Computed values

HSE06 gives a (110) film of Hf2ZnIn (about 8 Å thick, with Ga for the outermost In) a work function of 3.82 eV. HISS+SOC gives Ta2SnO6(110) surface (space group C2/m, monoclinic) (thickness t = 14.1 Å) (remark: doubtful: the cells may differ in a second way, such as a distortion that only some of them made, so their differences needn't come from the stated change) a theoretical smallest direct gap of 4.005 eV. HSE06 gives the (010) face of AlSb (aluminium antimonide) (space group Cm, monoclinic) (thickness t = 6.4 Å) (remark: doubtful) a density of states within about 0.2 eV of the Fermi level of 0.176 states/eV per atom. optB86b-vdW gives Rh3Al(100) surface (space group I4/mmm, tetragonal) (thickness t = 7.6 Å) a work function of 5.02 eV.